DFT results

* orthorhombic perovskite TaNaO3 in Pnma, #62: DFT (r2SCAN) bulk modulus 134 GPa
* HfAsTe in Immm: DFT (r2SCAN) bulk modulus 71 GPa
* Ga2LiBrCl6 in P1, #1: r2SCAN+rVV10 bulk modulus 11 GPa
* NiTi2As in R3m, #160: DFT-PBE bulk modulus 123 GPa